crystal	symmetry	system	method	remark	E_form [eV per atom]
MnP2SnS6	C2, #5	-	rev-vdW-DF2	-	-0.44
GeBiSbTe4	R3m, #160	nanosheet, layer number N = 1	rVV10	doubtful: it includes the strain energy of another functional's geometry	-0.07
GaTeCl	Pnnm, #58	nanosheet, layer number N = 1	PBE+D3	doubtful: it includes the strain energy of another functional's geometry	-0.71
Hf2Ti2CN	Pm, #6	-	DFT (PBE)	-	-0.96
BaCaZnN2	Cmcm, #63	-	MACE-MPA-0 (machine-learned potential)	-	-0.52
NbWS2Se2	P3m1, #156	-	PBE+D3(BJ)	-	-0.86
Hf2ZrSnO8	Cm, #8	-	DFT (r2SCAN)	-	-3.25
Sb4SeS3I4	Pm	-	DFT (r2SCAN)	doubtful: it includes the strain energy of another functional's geometry	-0.42